Computed values

DFT-r2SCAN gives tetragonal SnSr2BaC (space group P4/mmm, #123) a calculated band-gap energy of 0.00 eV.